Computed values

Ti2RuB2 (space group P4/mbm), neutral ruthenium-on-titanium antisite, 30-atom cell | r2SCAN meta-GGA | average outward breathing displacement of the defect's nearest neighbours: -0.019 Å | max. displacement of host atoms: 0.034 Å
(010)-oriented Ag7Cu2 surface (space group P-1), 9.6 Å film | r2SCAN meta-GGA (remark: doubtful) | electronic DOS in a window of about ±0.2 eV centered on the Fermi energy: 0.317 states/eV per atom
(11-20)-oriented LuTeH surface (space group P-6m2), 7.7 Å film | DFT (PBEsol) | surface formation energy: 0.88 J m⁻²
Co2PtNi2 (space group I4/mmm) | DFT (PBEsol) | magnetic moment: 0.98 μB per atom
α-gallium oxide, gallium-site rhenium, 1 in 16 | r2SCAN meta-GGA (remark: doubtful) | theoretical widest band gap in the vicinity of the Fermi level: 2.561 eV; vs lab value: undoped Ga2O3 (α, corundum, R-3c): band gap = 5.1 eV
Ni2AgIn (space group P-6m2), silver-site copper (site 2 of 3), 1 in 9 | OFR2 (remark: doubtful: it includes the strain energy of another functional's geometry) | energy of substitution: 0.18 eV
Nb6C3N (space group R3) | MS-B86bl | electronic DOS in a window of about ±0.4 eV centered on the Fermi energy: 0.433 states/eV per atom
Sr2NiZn3Ga4 (space group C222), gallium-site lead (site 1 of 3), 1 in 12 | PET-OMAD-S (machine-learned potential) | energy of substitution: 0.46 eV